Task: estimate the r2SCAN + transition-state theory result for oxygen vacancy in amorphous mixed In–Zn oxide, metal ratio In:Zn = 2:1 (remark: a learned potential made the glass; not checked against measurements).
Answer: standard deviation across samples of the Arrhenius activation energy of defect diffusion, charge state +2, 100 to 400 °C 0.31 eV

Q: What does HSE06 (relaxed in HSE06) + transition-state theory with r2SCAN prefactors give for V_O in a-In-Ga-Zn-O (In:Ga:Zn = 5:1:6) (remark: a learned potential made the glass; not checked against measurements)?
A: The standard deviation across samples of the Arrhenius activation energy of defect diffusion, charge state +2, 100 to 400 °C is 0.23 eV.

Q: What does r2SCAN + transition-state theory give for interstitial H in amorphous In-Ga-Zn oxide (In:Ga:Zn = 2:1:1) (remark: a learned potential made the glass; the activation energy is too high, to judge by measurements)?
A: The standard deviation across samples of the Arrhenius activation energy of defect diffusion, charge state +1, 100 to 400 °C is 0.19 eV.

Q: What does r2SCAN + transition-state theory give for H interstitial in amorphous In-Ga-O (In:Ga = 1:1) (remark: a learned potential made the glass; the activation energy is too high, to judge by measurements)?
A: The standard deviation across samples of the Arrhenius activation energy of defect diffusion, charge state +1, 100 to 400 °C is 0.14 eV.

Q: What does HISS + transition-state theory with r2SCAN prefactors give for V_O in a-In-Ga-Zn-O (In:Ga:Zn = 1:2:1) (remark: a learned potential made the glass; not checked against measurements)?
A: The standard deviation across samples of the Arrhenius activation energy of defect diffusion, charge state +2, 100 to 400 °C is 0.26 eV.

Task: estimate the HISS + transition-state theory with r2SCAN prefactors result for interstitial H in amorphous InGaZnO4 of low density (5.53 g/cm³) (remark: a learned potential made the glass; the activation energy is too high, to judge by measurements).
Answer: standard deviation across samples of the Arrhenius activation energy of defect diffusion, charge state +1, 100 to 400 °C 0.17 eV

Task: estimate the HSE06 (relaxed in HSE06) + transition-state theory with r2SCAN prefactors result for oxygen vacancy in amorphous mixed In–Ga oxide, metal ratio In:Ga = 1:2 (remark: a learned potential made the glass; not checked against measurements).
Answer: standard deviation across samples of the Arrhenius activation energy of defect diffusion, charge state +2, 100 to 400 °C 0.40 eV

Q: What does HSE06 (relaxed in HSE06) + transition-state theory with r2SCAN prefactors give for H interstitial in amorphous In-Ga-O (In:Ga = 3:1) (remark: a learned potential made the glass; the activation energy is too high, to judge by measurements)?
A: The standard deviation across samples of the Arrhenius activation energy of defect diffusion, charge state +1, 100 to 400 °C is 0.22 eV.